We ran r²SCAN+D3(BJ)-ATM on TiHf2B6 in P6/mmm and found that its V/N is 9.4 Å3/atom. We ran r²SCAN+D3(BJ) on LiTaO3 in Pm-3m and found that its lowest Γ-point phonon frequency excluding acoustic modes (imaginary reported as negative) is -226.4 cm^-1, its average high-frequency dielectric constant is 4.675, its isotropically averaged refractive index n(λ → ∞) is 2.162 and its linear birefringence (e-ray index minus o-ray index) is 0.000. When LiTaO3 (R3c) is measured, the electronic permittivity is 4.53 (single crystal, along c, 300 K, infrared reflectivity fit), the refractive index is 2.18 (at 633 nm, zero field) and the size of the birefringence is 0.006 (single crystal, at 589 nm). We ran DFT-PBEsol on perovskite KZnF3 in Pm-3m and found that its longitudinal acoustic velocity (polycrystalline average) is 5.673 km s⁻¹, its S-wave velocity of the polycrystalline material is 3.011 km s⁻¹ and its Θ_D (elastic) is 423.1 K. Measurements on KZnF3 (Pm-3m) find a longitudinal speed of sound of 5.733 km/s (cubic perovskite, 295 K, isotropic Hill average of measured single-crystal elastic constants, ultrasonic pulse), a transverse speed of sound of 3.121 km/s (cubic perovskite, 295 K, isotropic Hill average of measured single-crystal elastic constants, ultrasonic pulse) and a Debye temperature of 437.3 K (cubic perovskite, 295 K, from elastic constants, from Hill-average sound velocities, ultrasonic pulse). We ran DFT (r2SCAN) on ScAlN₂ in #123 (-0.8% biaxial strain in the (001) plane) and found that its strain energy E_s is 2.044 meV atom⁻¹ and its mean in-plane stress σ_∥ (positive = tensile) is -3.897 GPa. We ran DFT-PBEsol on Zn4SSe2Te in Pmm2 and found that its harmonic mean of the directional hole effective masses is 0.236 m0, its G_Hill is 28.34 GPa, its VRH Young's modulus is 74.00 GPa, its Poisson's ratio from the Hill-averaged bulk and shear moduli is 0.306 and its longitudinal acoustic velocity (polycrystalline average) is 4.385 km s⁻¹. When YZr₃Co₆Al₂ in #160 is calculated with PET-OMat-S (machine-learned potential), the G_Hill is 63.82 GPa, the VRH Young's modulus is 167.2 GPa, the highest zone-center phonon frequency of the computed cell is 421.6 cm^-1, the enthalpy of mixing ΔH_mix from the R3̄m end members Zr₂Co₃Al and Y₂Co₃Al is 13.57 meV atom⁻¹, the Poisson's ratio from the Hill-averaged bulk and shear moduli is 0.310 and the longitudinal acoustic velocity (polycrystalline average) is 5.668 km s⁻¹. We ran MACE-MPA-0 (machine-learned potential) on NaAgC₂ in #123 and found that its enthalpy of formation is 0.35 eV/atom. We ran MACE-MPA-0 (machine-learned potential) on YAgTeSe in #35 and found that its enthalpy of formation is -1.09 eV/atom. We ran DFT-PBEsol on marcasite-type iron diselenide in #58 and found that its G_Hill is 102.9 GPa, its VRH Young's modulus is 247.7 GPa, its Poisson's ratio from the Hill-averaged bulk and shear moduli is 0.203, its longitudinal acoustic velocity (polycrystalline average) is 6.097 km s⁻¹ and its S-wave velocity of the polycrystalline material is 3.720 km s⁻¹. We ran hybrid DFT (HSE06) on Ta₂RuV₂N₅ in #156 and found that its theoretical band gap is 0.00 eV. When Mn₃SnGe₂ in #191 is calculated with DFT (r2SCAN), the lowest Γ-point phonon frequency excluding acoustic modes (imaginary reported as negative) is 93.32 cm^-1. When IrCuIn₄ in #123 is calculated with OFR2, the V/N is 20.8 Å3/atom.